## zinc-blende BN, Ni atom occupying a B lattice site (Ni_{B}), charge 0, spin 3/2, about Td symmetry, nucleus: N with 4 B at 1.55 to 1.57 Å, 3.97 Å from the atom with the most spin, mean of 12 alike
r2SCAN on HSE06 geometries results
¹⁴N nuclear quadrupole coupling constant: -0.24 MHz
Voronoi atomic spin population ρ: 0.018 electrons

## AlN, complex of a Hf atom occupying an Al lattice site and a Zn atom occupying an Al lattice site (Hf_{Al}–Zn_{Al}), charge -1, spin 1/2, about Cs symmetry, nucleus: N with 3 Al at 1.87 to 1.89 Å and 1 Hf at 2.13 Å, 2.13 Å from the atom with the most spin
PBEsol on HSE06 geometries results
¹⁴N nuclear quadrupole coupling constant: 0.52 MHz
Voronoi atomic spin population ρ: 0.046 electrons

## beta-Si₃N₄, complex of a Hf atom occupying a Si lattice site and interstitial O (Hf_{Si}–Oᵢ), charge -1, spin 1/2, about C1 symmetry, nucleus: N with 2 Si at 1.68 to 1.69 Å and 1 Hf at 2.02 Å, 2.63 Å from the atom with the most spin
r2SCAN on HSE06 geometries results
remark: this charge is never the stable one
¹⁴N nuclear quadrupole coupling constant: 1.74 MHz
Voronoi atomic spin population ρ: 0.009 electrons

## wurtzite GaN (P63mc), Mn on Ga's site next to a vacancy of N, charge -1, spin 2, about C1 symmetry, nucleus: N with 4 Ga at 1.92 to 1.96 Å, 3.64 Å from the atom with the most spin
r2SCAN on HSE06 geometries results
remark: may be spin-contaminated
¹⁴N nuclear quadrupole coupling constant: -0.20 MHz
Voronoi atomic spin population ρ: -0.021 electrons